Computed values

Calculations on a free-standing (011) film of 8 cation layers cut from polar orthorhombic (Pca21) HfO2 (polar axis c, with 2 × (F⁻ added on the positive face and O replaced by F on the negative face) per 37 Å² cell) with HSE06 on r2SCAN+rVV10 geometries (remark: not checked against measurements; includes the effect of the field from its faces' net charge; the bare film is only metastable; it may have no barrier to the lower form; only metastable) yield an energy of reaction of HF with the clean slab to give surface charges and H₂O, per charge pair (negative if downhill) of -2.240 eV.

Calculations on Ga on Hf's site next to a vacancy of O in HfZrO4 (Pc) (polar orthorhombic phase, Hf and Zr in alternate (001) planes, charge -2, spin 1/2, on the O site with 2 Hf and 1 Zr at a mean 2.11 Å, about C1 symmetry, nucleus: O with 1 Hf at 2.02 Å, 1 Ga at 2.04 Å and 1 Zr at 2.15 Å, 4.19 Å from the atom with the most spin) with PBEsol on HSE06 geometries yield a ¹⁷O hyperfine coupling (A_xx + A_yy + A_zz)/3 of -14.7 MHz, an anisotropic ¹⁷O hyperfine coupling constant b (A∥ = a + 2b) of -1.74 MHz, a ¹⁷O quadrupole coupling constant of -2.26 MHz and a local spin population from Voronoi analysis of 0.017 electrons.

With r²SCAN, we obtain for trigonal Ni₂Al₃ (P3̄m1, no. 164) (remark: not checked against measurements) an area-normalized bulk ballistic conductance G_bal/A along [11̄00] at room temperature of 0.575 ×10¹⁵ S/m².

Calculations on an O atom (bonded to 1 Ga and 2 Zn at 1.79 to 1.97 Å) in non-crystalline Ga-Zn oxide of metal composition Ga:Zn = 1:2 (no defects, quench #3) with HSE06 on r2SCAN geometries (remark: such values missed their lab check; a learned potential made the glass) yield a NQCC C_Q for ¹⁷O of 3.44 MHz.

With HSE, we obtain for oxygen vacancy in amorphous In–Si–Zn–O (In:Si:Zn = 3:1:2) (mean over 3 sampled sites, local environment of O: 2 In + 1 Zn) (remark: a learned potential made the glass; not checked against measurements) a minimum activation energy for a single vacancy jump, charge state +2 of 0.54 eV.

Calculations on an Al atom (bonded to 4 O at 1.74 to 1.85 Å; 3.3 Å from the defect's centre; 4.8 Å into the amorphous Al2O3 from the interface at the Ga face (0001) of Al0.25Ga0.75N) at interstitial H (charge +1; 4.9 Å into the amorphous Al2O3 from the interface at the N face (000-1) of Al0.25Ga0.75N) in a stack of Al2O3 on Al0.25Ga0.75N(0001) with PBEsol ΔSCF on HSE06 geometries (remark: atoms' shifts narrowly missed their lab check; one small model of the interface; the glass has partly ordered; the frozen core made Al's shifts 12% off in test molecules) yield an Al 2p binding energy shift with respect to the same atom without the defect of 0.36 eV, an initial-state Al 2p binding energy shift relative to the same atom in the defect-free structure of 0.36 eV and a final-state relaxation contribution to the Al 2p BE shift vs. the same atom with no defect of 0.00 eV.

Calculations on the reaction Ni(PF3)2* → Ni(PF3)* + PF3* on Al-terminated NiAl(100) with r2SCAN+rVV10//rev-vdW-DF2 (remark: this method puts whole depositions too far uphill) yield a reaction energy relative to isolated adsorbed species, without coadsorbate interactions of -0.96 eV.

With RPBE, we obtain for Si diffusion along the Σ11 (332)[1-10] symmetric tilt grain boundary in bcc Mo (remark: the same calculation in r2SCAN missed its lab check) an activation energy for migration of the Si–vacancy pair on Mo sites along [11̄0] of 1.84 eV, an activation energy for migration of the Si–vacancy pair on Mo sites along [113̄] of 1.62 eV, a diffusion barrier of the Si interstitial or interstitialcy along [11̄0] of 2.29 eV and a diffusion barrier of the Si interstitial or interstitialcy along [113̄] of 1.80 eV.

With r²SCAN, we obtain for an O atom (bonded to 3 In at 2.11 to 2.15 Å) in amorphous In-Ga-Zn oxide (In:Ga:Zn = 4:1:1) (defect-free, quenched sample 7) (remark: such values missed their lab check; a learned potential made the glass) a NQCC C_Q for ¹⁷O of 5.68 MHz and an electric field gradient asymmetry parameter of 0.26.

Calculations on a Ga atom (bonded to 5 O; to 4 O without the defect; 2.54 Å from the defect) at interstitial H (charge -1; as a hydroxyl; nearest metals Ga at 2.5 Å, In at 2.6 Å, In at 2.7 Å, In at 3.0 Å and In at 3.2 Å) in amorphous InGaZnO_x (In/Ga/Zn molar ratio 2/3/1) with LAK on r2SCAN geometries (remark: such values missed their lab check; a learned potential made the glass; it may ionize in a larger cell; metals trap two of the electrons, and in HSE06 such forms are almost never as stable as charge +1) yield a ⁷¹Ga C_Q of 24.2 MHz.

Calculations on a pair made of F at the O position and the In vacancy in bixbyite indium sesquioxide (Ia3̄, no. 206) (In site with O coordination number 6 and average bond distance 2.19 Å, supercell moment 1 μB for charge +1, 0 μB for charge 0) with r²SCAN (remark: one charge is never the lowest (negative U); a lower electronic state was found; the host also self-traps holes; such barriers missed their lab check, and real ones can be far lower) yield a hole capture barrier from Marcus theory (initial charge state 0) of 0.00 eV.

With r2SCAN+rVV10, we obtain for Rh(100) slab, initially bare, with H surface coverage of 3.5 atoms per square nanometre (in-plane supercell area: 1.15 nm2) (remark: its electronic state is in doubt) a mean net atomic charge (Bader) before modification, surface Rh that gains 2 added H neighbours of -0.04 e, a ⟨q_Bader⟩ after modification, surface Rh coordinated by 2 added H of 0.08 e, an average initial length of the Rh–Rh back bonds left unbroken by the modification, for surface Rh atoms that bond to 2 added H of 2.650 Å and an avg. Rh-Rh back bond length, modified surface, intact bonds, surface Rh with 2 added H of 2.672 Å.

With r2SCAN on HSE06 geometries, we obtain for Tc on Mg's site in MgO (Fm-3m) (charge +3, spin 1, about D4h symmetry, nucleus: O with 6 Mg at 2.04 to 2.14 Å, 4.67 Å from the atom with the most spin, mean of 8 alike) (remark: in a test radical the isotropic part was over 25% off the all-electron value) a ¹⁷O hyperfine coupling (A_xx + A_yy + A_zz)/3 of -0.26 MHz and an anisotropic ¹⁷O hyperfine coupling constant b (A∥ = a + 2b) of -0.21 MHz.

With rev-vdW-DF2//r2SCAN+rVV10, we obtain for the etch step PF3(g) → F (on 1 Si) + PF2 (on 1 Si), with the surface's Si-Si and Si-Si parted, and Si-Si formed (PF3 breaking its P-F bond) on unpassivated Si(111)-2×2 with adatoms and rest atoms (in-plane supercell area: 1.54 nm2) (remark: not checked against measurements; a lower path may exist) an E_a from the adsorbed state of 0.85 eV, a transition-state energy relative to the separated reactants of 0.53 eV, an energy barrier for the back reaction of 2.22 eV and a largest cumulative energy rise between any state and a later one on the reaction pathway of 0.85 eV.

Calculations on an ordered monolayer of the thiol C2H6S (R-SH → RS* + ½ H2, R = ethyl) on bare (111)-oriented platinum surface (grafting density 5 molecules/nm², 1 per simulation cell) with r2SCAN+rVV10 on rev-vdW-DF2 geometries (remark: this kind of calculation missed its lab check; such changes were mostly too negative) yield a Φ_coated − Φ_uncoated of -2.36 eV.

Calculations on a Zn atom (bonded to 4 O; 2.77 Å from the defect) at interstitial H (charge -1; as a hydroxyl; nearest metals Zn at 2.5 Å, Zn at 2.6 Å, Zn at 2.6 Å, In at 2.7 Å and In at 2.7 Å) in non-crystalline In-Zn oxide of metal composition In:Zn = 1:2 with r²SCAN (remark: such values missed their lab check; a learned potential made the glass; it may ionize in a larger cell; metals trap two of the electrons, and in HSE06 such forms are almost never as stable as charge +1; includes a lasting rearrangement of the glass) yield a ⁶⁷Zn quadrupolar coupling constant C_Q of 16.4 MHz and an electric field gradient asymmetry parameter of 0.75.

With LAK on r2SCAN geometries, we obtain for an O atom (neighbours Ga at 1.85 Å (which has 4 O), In at 2.14 Å (6 O), In at 2.26 Å (6 O); 2.76 Å from the defect) at an O vacancy with one H 2.8 Å away (charge 0; as H on metal; the missing O was bonded to 2 In and 1 Ga; the metals nearest to the vacant site are Ga at 1.8 Å, Ga at 2.3 Å, In at 2.4 Å, Zn at 2.5 Å and In at 2.9 Å) in amorphous InGaZnO_x (In/Ga/Zn molar ratio 4/2/3) (remark: a learned potential made the glass; it may ionize in a larger cell; this form is never the stable one in HSE06) a s-orbital spin population in the atom's PAW sphere of 0.005 electrons and a p-projected spin density integrated over the atomic PAW sphere of 0.035 electrons.

Calculations on SiMe3(NMe2) adsorbed on β-Si3N4(10-10) with 4.5 NH2 and 4.5 NH per nm² (coverage 0.76 per nm², intact) with r2SCAN+rVV10 yield a net atoms-in-molecules (Bader) charge on the adsorbate of 0.00 e and a vacuum-level change caused by the adsorbate of -0.17 eV.

With HSE06//r2SCAN+rVV10, we obtain for a single Co adatom on monolayer h-BN under 3% of biaxial tension (remark: the same calculation in r2SCAN+rVV10 missed its lab check on barriers) a ΔE_hop, easy direction of 0.026 eV.

With r2SCAN+rVV10, we obtain for the band of the rock of CH3 bonded to Ga (mixed with the motion of the slab's own bonds; 4 modes per cell) at the reacting site after the step O-SiMe3* + GaMe3 → O-GaMe2* + SiMe4 (earlier: SiMe3(NMe2) binds at O-H and loses NMe2 as HNMe2) on α-cristobalite SiO2(101) with 4.9 single silanols per nm² (1.6 nm² cell) (remark: not checked against measurements; the product may have lower forms; less sure, as it couples to atoms that were held) an IR intensity per cell from the dynamic dipole normal to the surface of 57 km/mol.

Calculations on hydrogen interstitial at an edge dislocation with Burgers vector b = 1/2⟨110⟩ in cubic gold (Fm3̄m, no. 225) (Burgers vector b = 1/2⟨110⟩, ξ = ⟨112⟩, glide on (111), linear defect density of 1 per 10.0 Å) with RPBE on PBEsol geometries (remark: the same calculation in r2SCAN missed its lab check in other metals) yield a binding energy to the dislocation (positive = attractive) of 0.14 eV.

Calculations on the reaction SiH3CH3* → CH3* + SiH3* on Si-terminated NbSi2(10-12) precovered with 7.8 CH3 per nm² (periodic surface cell of 1.53 square nanometres) with rev-vdW-DF2 (remark: this method missed its lab check on clean surfaces' barriers; the barrier may be far too high, as the path may not begin at the reactant's lowest pose; the surface itself rearranges; the layer rearranges into a higher form than its reference, and a lower one may exist; may include a further rebuilding of the surface; the clean surface was searched harder than the layer; only an estimate, as no saddle converged; it binds differently on the clean surface) yield a coverage-induced shift of the transition-state energy from its clean-surface value, both relative to the gas phase of 0.83 eV.

With RPBE, we obtain for the bound vacancy–phosphorus pair in hexagonal cobalt metal (P6₃/mmc, no. 194) (FM, P coordinated by 12 Co, including the vacancy formation energy, relative to P2 gas) (remark: not checked against measurements) an E_sol (no ZPE) of -1.17 eV and a solution energy E_sol including zero-point energy of -1.16 eV.

Calculations on an ordered monolayer of the carboxylic acid C8H8O2 (R-COOH → RCOO* + ½ H2, R = benzyl) on unmodified TiN (100) surface (grafting density 3.74 molecules/nm², 1 per simulation cell) with rev-vdW-DF2 (remark: this kind of calculation missed its lab check; such tilts were far too large) yield a tail tilt angle θ from the surface normal of 53 deg.